| formula | symmetry | method | result |
|---|---|---|---|
| Ag5 Mg4 Sn1 | P4/mmm | r²SCAN | per-atom electron population of the occupied Ag(4d) states 9.9; occupied Ag 4d band center relative to the Fermi level -5.39 eV; per-atom electron population of the occupied Sn(5s) states 1.7; occupied Sn 5s band center relative to the Fermi level -7.03 eV; per-atom electron population of the occupied Sn(5p) states 3.1; occupied Sn 5p band center relative to the Fermi level -3.41 eV |
| Cd1 H5 K2 Rb1 | I4/mcm | r²SCAN | per-atom electron population of the occupied Rb(4p) states 6.0; occupied Rb 4p band center relative to the valence band maximum -10.48 eV; per-atom electron population of the occupied K(3p) states 6.0; occupied K 3p band center relative to the valence band maximum -13.33 eV; per-atom electron population of the occupied Cd(4d) states 10; occupied Cd 4d band center relative to the valence band maximum -7.49 eV |
| Co1 Ni2 Pt8 | C2/m | r²SCAN | per-atom electron population of the occupied Co(3d) states 7.6; occupied Co 3d band center relative to the Fermi level -2.75 eV; per-atom electron population of the occupied Ni(3d) states 8.7; occupied Ni 3d band center relative to the Fermi level -2.15 eV; per-atom electron population of the occupied Pt(5d) states 9.0; occupied Pt 5d band center relative to the Fermi level -3.58 eV |
| Fe1 La1 Mg1 O6 Sn1 | Pc | r²SCAN+U | per-atom electron population of the occupied Sn(5s) states 0.6; occupied Sn 5s band center relative to the valence band maximum -6.65 eV; per-atom electron population of the occupied Sn(5p) states 0.9; occupied Sn 5p band center relative to the valence band maximum -3.95 eV; per-atom electron population of the occupied O(2p) states 5.1; occupied O 2p band center relative to the valence band maximum -2.24 eV |
| C₁₂H₁₇NO₄ | P1̄ | r²SCAN+rVV10 | per-atom electron population of the occupied C(2p) states 2.7; occupied C 2p band center relative to the valence band maximum -5.28 eV; per-atom electron population of the occupied H(1s) states 0.6; occupied H 1s band center relative to the valence band maximum -5.76 eV; per-atom electron population of the occupied O(2p) states 4.7; occupied O 2p band center relative to the valence band maximum -3.84 eV |
| Sr2YCo2GaO7 | Ima2 | r²SCAN+U | per-atom electron population of the occupied Ga(4p) states 0.8; occupied Ga 4p band center relative to the valence band maximum -4.54 eV; per-atom electron population of the occupied O(2p) states 5.2; occupied O 2p band center relative to the valence band maximum -3.31 eV |
| Ga1 Pd6 Sb1 | P4/mmm | r²SCAN | per-atom electron population of the occupied Sb(5s) states 1.6; occupied Sb 5s band center relative to the Fermi level -9.75 eV; per-atom electron population of the occupied Sb(5p) states 3.0; occupied Sb 5p band center relative to the Fermi level -4.91 eV |
| Ag2 Ba1 Ge1 Se3 Te1 | P1 | r²SCAN+rVV10 | per-atom electron population of the occupied Ge(4p) states 2.3; per-atom electron population of the occupied Te(5s) states 1.8; occupied Te 5s band center relative to the valence band maximum -11.71 eV; per-atom electron population of the occupied Te(5p) states 4.7; occupied Te 5p band center relative to the valence band maximum -3.18 eV; per-atom electron population of the occupied Se(4p) states 4.8 |